DFT results

Within r2SCAN meta-GGA, Mg5In2Ga5 (C2/m, no. 12) is found to have a real part of the dielectric constant at a wavelength of 633 nm of -35 and a dielectric loss factor ε″ at 633 nm wavelength of 30.
AgPaSe3 (C2/m, no. 12) was studied in r2SCAN+rVV10, where its mean Bader basin volume V_Bader of Ag equals 19.7 Å³, its mean Bader basin volume V_Bader of Pa equals 19.8 Å³ and its mean Bader basin volume V_Bader of Se equals 31.4 Å³.
ordered K1.5Na0.5CeO3 (C2/m, no. 12) was studied in r2SCAN with spin–orbit coupling, where its VB spin splitting equals 0.00 meV, its valence-band spin-splitting coefficient α equals 0.00 eV Å, its magnitude of the conduction-band spin splitting equals 0.00 meV and its spin-splitting strength α in the conduction band equals 0.00 eV Å.
Within r2SCAN meta-GGA, Y3Sc2Mg3 (Immm) is found to have a volume dependence of the magnetic moment, ∂ln m/∂ln V of 0.06 and a bulk modulus (K) of 46.0 GPa.
K2PbI2F2 (I4/mmm, no. 139) was studied in r2SCAN+rVV10 shifted to the HSE06 gap, where its absorption threshold for vertical transitions at α = 1 μm⁻¹ equals 3.93 eV, its calculated E_onset − Eg equals 0.04 eV, its absorption threshold for vertical transitions at α = 10 μm⁻¹ equals 4.64 eV, its direct optical absorption coefficient α at λ = 589 nm equals 0.00 per μm and its ideal PCE at 0.5 μm absorber thickness (direct transitions only) equals 0.1 %.
Within r2SCAN meta-GGA, La4RhIn12 (Im-3m, no. 229) is found to have an interband part of Im ε(ω) at a photon energy of 0.5 eV of 82, an interband part of Im ε(ω) at a photon energy of 0.75 eV of 56, an interband part of Im ε(ω) at a photon energy of 1 eV of 48, an interband part of Im ε(ω) at a photon energy of 1.25 eV of 32, an interband part of Im ε(ω) at a photon energy of 1.5 eV of 33 and an interband part of Im ε(ω) at a photon energy of 2 eV of 25.
Within r2SCAN+U, RbKUCl6 (P-31c, no. 163) is found to have an energy separation to the next valence band of the same spin of 0.00 eV and a magnitude of the VBM offset between spin channels of 1.53 eV.
Within r2SCAN meta-GGA, Y2GeNbN5 (Cmc2_1, no. 36) is found to have a magnitude of CQ(Nb) of 31.2 MHz and a highest ν_NQR(Nb) of 5.02 MHz.